Calculated properties

According to LAK on r2SCAN geometries, bismuth-doped germanium (Fd-3m) with a substitutional dopant concentration of 8.1×10²⁰ cm⁻³ (1.85 at.%) (periodic dopants in the neutral charge state, undoped r2SCAN lattice vectors, spin-orbit effects omitted, bottom of the conduction band taken at L) (remark: not checked against measurements) has an E_F − E_C (rigid-band approximation, undoped host at the same electron concentration) of 0.399 eV and a density of states at the Fermi energy for a rigid-band model of the pristine host with equal electron density of 5.4e+21 per eV per cm³.
According to LAK on r2SCAN geometries, the Fd-3m silicon host with antimony impurities at 3.12% occupancy of the Si site (1.5×10²¹ cm⁻³) (periodic dopants in the neutral charge state, lattice vectors of the r2SCAN-relaxed undoped host, spin-orbit effects omitted) (remark: not checked against measurements) has a Fermi energy measured from the bottom of the conduction band in the dopant-free host with as many added electrons and a uniform neutralizing background of 0.341 eV.
According to LAK on r2SCAN geometries, arsenic-doped 4H-SiC (P6_3mc) containing 1.3×10²¹ cm⁻³ of substitutional As_Si (2.78% of that sublattice) (neutral impurity under periodic boundary conditions, cubic-like (k) site surrounded by 4 C, site-symmetry group 3m, cell held at the undoped r2SCAN lattice, without spin-orbit coupling) (remark: not checked against measurements; another form is close in energy, and other methods may prefer it) has a Fermi energy measured from the bottom of the conduction band in the dopant-free host with as many added electrons and a uniform neutralizing background of 0.372 eV.
At the HSE06 on r2SCAN geometries level, Ge (Fd-3m) with Te on 3.12% of the Ge sites (1.4×10²¹ cm⁻³) (periodic array of neutral dopants, at the undoped r2SCAN lattice, no spin-orbit coupling, conduction band edge taken at L) (remark: not checked against measurements) shows an E_F − E_C (rigid-band approximation, undoped host at the same electron concentration) of 0.668 eV and a density of states at the Fermi energy for a rigid-band model of the pristine host with equal electron density of 1.1e+22 per eV per cm³.
According to r²SCAN, arsenic-doped germanium (Fd-3m) with a substitutional dopant concentration of 2.0×10²⁰ cm⁻³ (0.463 at.%) (periodic dopants in the neutral charge state, undoped r2SCAN lattice vectors, spin-orbit effects omitted, bottom of the conduction band taken at L) (remark: not checked against measurements) has an E_F − E_C (rigid-band approximation, undoped host at the same electron concentration) of 0.211 eV and a density of states at the Fermi energy for a rigid-band model of the pristine host with equal electron density of 1.6e+21 per eV per cm³.
According to r²SCAN, P42/mnm SnO₂ with [W_Sn] = 1.1×10²¹ cm⁻³ (4.17% of Sn sites) (periodic dopants in the neutral charge state, lattice vectors of the r2SCAN-relaxed undoped host, spin-orbit effects omitted) (remark: not checked against measurements; the band is ill-defined, so it's taken as rigid; dopant states pin the Fermi level, so the carrier count is an estimate) has a Fermi energy E_F above the conduction-band minimum (CBM) of 1.115 eV.
According to TASK on r2SCAN geometries, β-Ga₂O₃:Hf (C2/m) with [Hf] = 3.2×10²¹ cm⁻³ (8.33% of the Ga sites) (neutral dopants periodically arranged on sites with 6-fold oxygen coordination, undoped lattice constants from r2SCAN, SOC omitted) (remark: not checked against measurements) has a Fermi energy measured from the bottom of the conduction band in the dopant-free host with as many added electrons and a uniform neutralizing background of 1.837 eV.
According to TASK on r2SCAN geometries, crystalline InGaZnO₄ (R3m) containing 7.7×10²⁰ cm⁻³ of substitutional Sb on 6.25% of the Zn positions (crystalline, Ga and Zn in distinct layers, ordered neutral dopants, lattice constants fixed at pristine r2SCAN values, dopant site symmetry m, SOC neglected) (remark: not checked against measurements; the Fermi level is uncertain) has a Fermi energy E_F above the conduction-band minimum (CBM) of 0.734 eV.
According to r2SCAN on r2SCAN+rVV10 geometries, Re-substituted 2H-MoSe₂ (P63/mmc, 2% of Mo replaced, N_Re = 3.2×10²⁰ cm⁻³) (layered bulk, neutral dopants in a periodic supercell, undoped r2SCAN+rVV10 lattice parameters, without SOC) (remark: not checked against measurements) has an E_F − E_C (rigid-band approximation, undoped host at the same electron concentration) of 0.083 eV and a density of states at the Fermi energy for a rigid-band model of the pristine host with equal electron density of 6.1e+21 per eV per cm³.
According to TASK on r2SCAN geometries, 4H-SiC (P63mc) at a substitutional Sb doping level of 3.8×10²⁰/cm³ (0.781% of Si lattice sites) (periodically repeated neutral dopants, h site coordinated by 4 C, r2SCAN lattice constants of the pristine host, site symmetry 3m, no SOC) (remark: not checked against measurements; another form is close in energy, and other methods may prefer it) has a Fermi energy E_F above the conduction-band minimum (CBM) of 0.242 eV.
According to r²SCAN, cerium-doped β-Ga₂O₃ (C2/m) at a doping level of 9.5×10²⁰ cm⁻³ (2.5% of the gallium sites) (neutral dopants periodically arranged on sites with 6-fold oxygen coordination, undoped lattice constants from r2SCAN, SOC omitted) (remark: not checked against measurements; dopant states pin the Fermi level, so the carrier count is an estimate) has a Fermi energy E_F above the conduction-band minimum (CBM) of 0.519 eV.
At the TASK on r2SCAN geometries level, bulk SiGe (F-43m) in which 0.926% of the germanium sites are occupied by antimony (impurity density 2.2×10²⁰ cm⁻³) (long-range-ordered alloy, regularly spaced neutral dopants, constrained to the pristine r2SCAN cell, no SO coupling) (remark: not checked against measurements) shows a Fermi energy measured from the bottom of the conduction band in the dopant-free host with as many added electrons and a uniform neutralizing background of 0.103 eV.